DFT results

compound & space group & case & theory & remark & result \\
\hline
monoclinic Ga$_2$O$_3$ & - & carbon dopant on an oxygen site complexed with a vacant oxygen site, on the O site with 4 Ga neighbours at a mean 2.01 Å and the O site with 3 Ga neighbours at a mean 1.87 Å, net spin 1 μB at charge -1 and 0 μB at charge -2, in a metastable form at charge -1 & DFT-r2SCAN & one charge is never the lowest (negative U); the host also self-traps holes; such energies were too low in their lab check & E$_{em}$^vert (h⁺ capture, initial q = -2) 1.37 eV \\
wurtzite GaN & - & interstitial silver atom, charge +2, spin 1/2, about Cs symmetry, nucleus: Ga with 4 N at 1.90 to 1.95 Å, 1.9 Å from the atom with the most spin & DFT-HSE06 & - & e²qQ/h for ⁶⁹Ga 17.7 MHz; EFG asymmetry parameter η 0.33; local spin population from Voronoi analysis -0.006 electrons; atomic s spin population ρ$_s$ (PAW sphere) -0.005 electrons; PAW-sphere p spin population of the atom -0.011 electrons; N$_d$↑ − N$_d$↓ in the atom's PAW sphere 0.007 electrons \\
F on O's site in amorphous In-Ga-Zn oxide (In:Ga:Zn = 2:1:1) & - & mean over sites & HSE06 (relaxed in HSE06) & a learned potential made the glass; not checked against measurements & Fermi level, counted upwards from the conduction band minimum, at which the ion takes two electrons and parts into a neutral O vacancy and a distant ion (charge +1) 0.64 eV \\
zinc-blende-type AlN alloyed with Be and Hf at cation fractions of 12.5% and 12.5%, respectively & - & stress-free, one quasi-random Al36Be6Hf6N48 cell & DFT (LDA) & not checked against measurements & unit-cell parameter a 4.367 Å \\
N on Si's site near the interface of pseudomorphic Si0.75Ge0.25 on Si(001) & - & 2.4 Å into the Si from interface 1, at a site bonded to 4 Si & DFT-r2SCAN & one site in one model; shallow levels aren't counted & most stable defect charge state with the Fermi energy at the valence-band maximum of Si$_{0.75}$Ge$_{0.25}$ 0.00 e; q(E$_F$ = E$_{CBM}$), Si$_{0.75}$Ge$_{0.25}$ -1 e \\
MoN & Pnma & interstitial vanadium atom & optB86b-vdW on r2SCAN geometries & not checked against measurements; the perfect host can distort, which makes this less sure & solution energy of V relative to bulk V 4.65 eV \\
α-cristobalite SiO2(101) with 4.9 NH2 per nm² & - & etch step (*O)3Si(OH) + H2O(g) + H2O(g) → (*O)2Si(OH)2 + *OH + H2O(g) (H2O breaking the Si-O back bond, with a second H2O as the proton's relay), 1.63 nm² cell & r2SCAN+rVV10 & this method missed its lab check on barriers; a better way to the gas may need less; a lower path may exist; the surface is metastable, as it has a lower form & overall activation barrier including desorption (largest uphill energy difference from any state to a later one) 1.71 eV \\
amorphous In-Ga mixed oxide with a molar In-to-Ga ratio of 1:2 & - & Ga atom (bonded to 4 O; 3.36 Å from the defect) at interstitial H (charge -1; as a hydroxyl; nearest metals Ga at 2.4 Å, In at 2.8 Å, Ga at 2.9 Å, Ga at 3.1 Å and Ga at 3.4 Å) & LAK on r2SCAN geometries & such values missed their lab check; a learned potential made the glass; metals trap two of the electrons, and in HSE06 such forms are almost never as stable as charge +1 & C_Q(⁷¹Ga) -14.8 MHz \\
monoclinic HfO2 & P21/c & N on O's site next to Sn on Hf's site, charge +2, spin 1/2, on the O site with 3 Hf at a mean 2.08 Å, about C1 symmetry, nucleus: Hf with 7 O at 2.05 to 2.26 Å, 3.06 Å from the atom with the most spin & DD-PBE0 on HSE06 geometries & - & local spin population from Voronoi analysis 0.005 electrons \\
reaction Rh(hfac)(CO)2* → Rh(CF3C(O)CC(CF3)O)(CO)2* + H* on Rh(211) precovered with 10.1 H per nm² & - & 1.78 nm² cell, hfac: hexafluoroacetylacetonate & harmonic transition-state theory on rev-vdW-DF2 & this method missed its lab check on clean surfaces' barriers; the barrier may be far too high, as the path may not begin at the reactant's lowest pose; may be too fast, as any rise to the separated fragments isn't counted & base-10 logarithm of the forward reaction rate constant in s⁻¹ at 200 °C 2.3; base-10 logarithm of the forward reaction rate constant in s⁻¹ at 300 °C 4.4; base-10 logarithm of the forward reaction rate constant in s⁻¹ at 400 °C 5.8; log10 of the unblocked reaction probability per gas-surface encounter at 300 °C (no blocking by the layer) 0.0 \\
tellurantimony (Sb$_2$Te$_3$) & - & nickel dopant on an antimony site, with the pure elements as reservoirs & rev-vdW-DF2 with HSE06 band edges & an unsure finite-size correction; not checked against measurements & defect formation enthalpy with the Fermi energy at midgap 0.65 eV; preferred defect charge q with the electron chemical potential at mid-gap -1 e \\
Ru(10-10) surface carrying 17.4 adsorbed fluorine atoms per nm², with no termination before adsorption & - & reaction 1/2 F2(g) → F(surface), 0.92 nm² cell & r2SCAN+rVV10 & this method missed its lab check; a rebuilt layer, which a real surface needn't reach; its electronic state is in doubt; r2SCAN+rVV10's magnetism here may be an artefact & average ΔE of reaction over the coverage range from zero to the present coverage -3.01 eV; mean reaction energy between 13.1 nm⁻² and this coverage -2.27 eV \\
amorphous In-Zn mixed oxide with a molar In-to-Zn ratio of 2:1 & - & O atom (neighbours In at 2.05 Å (which has 5 O), Zn at 2.05 Å (4 O), In at 2.08 Å (5 O); 2.72 Å from the defect) at an O vacancy with one H 3.7 Å away (charge -1; as H on metal; the missing O was bonded to 1 In and 2 Zn; the metals nearest to the vacant site are Zn at 1.7 Å, In at 1.8 Å, Zn at 1.8 Å, Zn at 3.0 Å and In at 3.4 Å) & DFT-r2SCAN & not checked against measurements; a learned potential made the glass; it may ionize in a larger cell; metals trap two of the electrons, and in HSE06 such forms are almost never as stable as charge +1; without the cell's charged background, about 0.2 eV higher per unit of positive charge; with the core hole its sign may differ & O 1s binding energy shift without final-state effects, relative to the O average in the defect-free film -0.11 eV; initial-state chemical shift of the O 1s XPS binding energy from the same atom's defect-free value 0.40 eV \\
wet-etch step in which aqueous F⁻ breaks the Ta-N bond of TaO(OH)$_2$-NHTaO(OH)$_2$ (a surface cluster model of surface-oxidized tantalum nitride) & - & 3 further explicit waters, etchant at 1 mol/L, a path on which the metal first binds the new group & ωB97M-V/SMD//B3LYP-D4 & this method missed its lab check; includes the metal's uptake of water; the metal may hold too few waters; forms with a further bridge, which can be much lower, were left out & electronic energy of the reactant complex relative to the isolated reactants -199.9 kJ mol⁻¹; ΔE$_{elec}$ of TS1 (Ta-F formation) vs. separated reactants -191.0 kJ mol⁻¹ \\
formation of neutral [Au(NH$_2$OH)(OH)] and H⁺ from the [Au(NH$_2$OH)(H$_2$O)]⁺ cation in water & - & ligand, in any protonation state: hydroxylamine & ωB97M-V/SMD//B3LYP-D4 with no outer waters and a literature proton hydration energy & this method missed its lab check; the method's mean absolute error on like measurements is 4.1 log units & acid dissociation exponent at 25 °C 2.4; standard Gibbs free energy change for the reaction at 25 °C 13.4 kJ mol⁻¹ \\
a single Au adatom on Cu(110) under 1.5% of biaxial compression & - & - & transition-state theory on RPBE with r2SCAN+rVV10's prefactor & not checked against measurements & k$_{hop}$ per path along the easiest direction (T = 25 °C) 2.1e+06 s⁻¹; k$_{hop}$ per path along the easiest direction (T = 100 °C) 3.2e+07 s⁻¹; k$_{hop}$ per path along the easiest direction (T = 250 °C) 7e+08 s⁻¹; k$_{hop}$ per path along the easiest direction (T = 400 °C) 3.9e+09 s⁻¹ \\